DFT results

rhombohedral Zn5S3Te2 (R3m) by r2SCAN -> formation enthalpy -0.7 eV per atom
tetragonal AuCuRh8 (P4/m) by PET-MAD-S 1.6 (machine-learned potential) -> formation enthalpy 0.0 eV per atom